According to PBE, orthorhombic In6Al2As5PSb2 (Imm2) has an energy of mixing from In3AlP3Sb and In3AlAs3Sb in the Amm2 structure of 1.616 meV/atom.